| formula | symmetry | case | method | remark | result |
|---|---|---|---|---|---|
| alpha-As2Se3 | - | interstitial Pt atom | HSE06 | a lower state may be missing; this method missed its lab check | highest stable charge 2 e; lowest stable charge -2 e |
| Ge4SeS3 | P-1, triclinic | Br substitutional on Se, alloy with ordered site occupancies | r²SCAN+rVV10 with HSE06 band edges | a further charge may be stable; this method missed its lab check | highest stable charge 1 e; lowest stable charge 0.00 e |
| zinc-blende ZnS | F-43m, cubic | Sr substitutional on Zn | HSE06 | - | highest stable charge 1 e; lowest stable charge 0.00 e |
| ordered inverse spinel Zn2SnO4 | P4_122, tetragonal | Pd substitutional on Zn, Wyckoff 4a site, 6-fold coordinated by O, mean neighbour distance 2.13 Å | r²SCAN with HSE06 band edges | a further charge may be stable | highest stable charge 2 e; lowest stable charge 0.00 e |
| ferroelectric LiNbO3 | - | Au substitutional on Nb | r²SCAN with HSE06 band edges | a further charge may be stable | highest stable charge 0.00 e; lowest stable charge -4 e |
| alpha-quartz GeO2 | P3_121, trigonal | Ce substitutional on Ge | DD-RSH-CAM | the carriers may be the host's own; a charge may not be stable; not checked against measurements | highest stable charge 2 e |
| InAl3As4 | P-43m | Pt on Al's site, an ordered alloy | DD-RSH-CAM | - | highest stable charge 1 e; lowest stable charge -2 e |
| CaF2 | Fm-3m, cubic | interstitial Au atom | DD-RSH-CAM | a lower state may be missing; the guest may have taken a host atom's site; a further charge may be stable; the carriers may be the host's own; a charge may not be stable; this method missed its lab check | highest stable charge 3 e |
| rhombohedral perovskite LaAlO3 | - | Nb substitutional on La | r²SCAN with HSE06 band edges | a further charge may be stable | highest stable charge 2 e; lowest stable charge -1 e |
| rutile MgF2 | P42/mnm | interstitial Au | r²SCAN with HSE06 band edges | a further charge may be stable; a lower state may be missing; the carriers may be the host's own; a charge may not be stable; the guest may have taken a host atom's site | highest stable charge 3 e |
| InAl3P4 | P-43m, cubic | interstitial Ta atom, alloy with ordered site occupancies | r²SCAN with HSE06 band edges | a lower state may be missing; a charge may not be stable | highest stable charge 4 e; lowest stable charge -1 e |
| Al2SbAs | P-4m2, tetragonal | Si substitutional on Sb, alloy with ordered site occupancies | DD-RSH-CAM | this method missed its lab check | highest stable charge 0.00 e; lowest stable charge -1 e |
| InAlP2 | P-4m2, tetragonal | Pd substitutional on Al | r²SCAN with HSE06 band edges | - | highest stable charge 1 e; lowest stable charge -2 e |
| zinc-blende AlP | - | Gd substitutional on Al | DD-RSH-CAM | a charge may not be stable | highest stable charge 2 e |
| Al4Sb3As | P-43m, cubic | Ir substitutional on Al, alloy with ordered site occupancies | HSE06 | a lower state may be missing | highest stable charge 1 e |
| Ga7AlAs8 | F-43m, cubic | Ni substitutional on Al, alloy with ordered site occupancies | DD-RSH-CAM | a further charge may be stable; this method missed its lab check | highest stable charge 0.00 e; lowest stable charge -1 e |
| HfSiO4 | I41/amd | interstitial Ti | r²SCAN with HSE06 band edges | a lower state may be missing; a further charge may be stable | highest stable charge 4 e; lowest stable charge -2 e |
| zinc-blende ZnTe | - | interstitial Mn atom | r²SCAN+rVV10 with HSE06 band edges | a lower state may be missing | highest stable charge 2 e |
| GaAl7N8 | Cm | Ce on Ga's site, an ordered alloy | r²SCAN with HSE06 band edges | not checked against measurements | highest stable charge 1 e; lowest stable charge 0.00 e |
| MgZn7Se8 | F-43m, cubic | B substitutional on Se, site 16e of an ordered alloy, 4 Zn neighbours, ⟨d⟩ = 2.47 Å | DD-RSH-CAM | a further charge may be stable | highest stable charge 3 e; lowest stable charge -2 e |
| ScAl7N8 | Cm, monoclinic | interstitial Mn atom, alloy with ordered site occupancies | DD-RSH-CAM | a lower state may be missing; this method missed its lab check | highest stable charge 4 e; lowest stable charge -1 e |
| galena (PbS) | - | Sn substitutional on S | DD-RSH-CAM | a further charge may be stable; a charge may not be stable; this method missed its lab check | highest stable charge 4 e |
| B-Nb2O5 | - | Bi substitutional on Nb | HSE06 | a further charge may be stable | highest stable charge 1 e; lowest stable charge -2 e |
| Bi3SbTe6 | R-3m | Br on Te's site, an ordered alloy, on the 3a site with 6 Bi neighbours at a mean 3.26 Å | DD-RSH-CAM | a further charge may be stable; this method missed its lab check | highest stable charge 1 e; lowest stable charge 0.00 e |
| MgZnSe2 | P-4m2 | Ir on Zn's site, an ordered alloy | r²SCAN+rVV10 with HSE06 band edges | - | highest stable charge 2 e; lowest stable charge -1 e |
| rock-salt PbSe | - | C substitutional on Pb | DD-RSH-CAM | a further charge may be stable; this method missed its lab check | highest stable charge 2 e |
| HfZrO4 | P-1, triclinic | Si substitutional on Zr, alloy with ordered site occupancies | DD-RSH-CAM | the carriers may be the host's own; a charge may not be stable; a further charge may be stable | highest stable charge 2 e |
| rhombohedral BaTiO3 | R3m, rhombohedral | S substitutional on O | r²SCAN with HSE06 band edges | a further charge may be stable | highest stable charge 4 e; lowest stable charge 0.00 e |
| orthorhombic Sb2Se3 | Pnma, orthorhombic | interstitial Mo atom | HSE06 | a lower state may be missing; a charge may not be stable; a further charge may be stable; this method missed its lab check | highest stable charge 6 e; lowest stable charge -4 e |
| WO3 | P2_1/c, monoclinic | interstitial Pt atom | r²SCAN with HSE06 band edges | a lower state may be missing; a further charge may be stable; the carriers may be the host's own; a charge may not be stable | highest stable charge 6 e |
| cubic Dy2O3 | - | interstitial Au atom | DD-RSH-CAM | a lower state may be missing; the carriers may be the host's own; a further charge may be stable; a charge may not be stable; this method missed its lab check | highest stable charge 5 e |
| GaAlSb2 | P-4m2, tetragonal | Ru substitutional on Al, alloy with ordered site occupancies | DD-RSH-CAM | - | highest stable charge 1 e |